First-principles data

DFT-r2SCAN gives hexagonal Ga3PtCa3Si2 (space group No. 189) a states at the Fermi level per eV per atom of its element (Ca 3d) of 0.21, a states at the Fermi level per eV per atom of its element (Pt 5d) of 0.11, a states at the Fermi level per eV per atom of its element (Ga 4s) of 0.049, a states at the Fermi level per eV per atom of its element (Ga 4p) of 0.27 and a states at the Fermi level per eV per atom of its element (Si 3p) of 0.32. DFT-r2SCAN gives Ag5Au5Ga2 (space group C2/m) a states at the Fermi level per eV per atom of its element (Ag 4d) of 0.044, a states at the Fermi level per eV per atom of its element (Au 5d) of 0.084, a states at the Fermi level per eV per atom of its element (Ga 4s) of 0.13 and a states at the Fermi level per eV per atom of its element (Ga 4p) of 0.41. DFT-r2SCAN gives orthorhombic AgCa2Ge3 (space group No. 69) a states at the Fermi level per eV per atom of its element (Ca 3d) of 0.19, a states at the Fermi level per eV per atom of its element (Ag 4d) of 0.019, a states at the Fermi level per eV per atom of its element (Ge 4s) of 0.010 and a states at the Fermi level per eV per atom of its element (Ge 4p) of 0.15. DFT-r2SCAN predicts that KAg2IrF8 (space group P2/m) has a states at the Fermi level per eV per atom of its element (Ag 4d) of 0.31, a states at the Fermi level per eV per atom of its element (Ir 5d) of 0.39 and a states at the Fermi level per eV per atom of its element (F 2p) of 0.066. DFT-r2SCAN gives V3WRu2 (space group Cmmm) a states at the Fermi level per eV per atom of its element (V 3d) of 1.20, a states at the Fermi level per eV per atom of its element (W 5d) of 0.17 and a states at the Fermi level per eV per atom of its element (Ru 4d) of 0.47. DFT-r2SCAN gives monoclinic AlBa2Si (space group No. 11) a states at the Fermi level per eV per atom of its element (Ba 5d) of 0.46, a states at the Fermi level per eV per atom of its element (Al 3p) of 0.40 and a states at the Fermi level per eV per atom of its element (Si 3p) of 0.13. DFT-r2SCAN gives orthorhombic Pt6Rh5Mn (space group No. 71) a states at the Fermi level per eV per atom of its element (Mn 3d) of 0.34, a states at the Fermi level per eV per atom of its element (Rh 4d) of 1.49 and a states at the Fermi level per eV per atom of its element (Pt 5d) of 0.94. r2SCAN+rVV10 gives tetragonal Ba6As3O2 (space group No. 139) a states at the Fermi level per eV per atom of its element (Ba 5d) of 0.17, a states at the Fermi level per eV per atom of its element (As 4s) of 0.003, a states at the Fermi level per eV per atom of its element (As 4p) of 1.70 and a states at the Fermi level per eV per atom of its element (O 2p) of 0.059.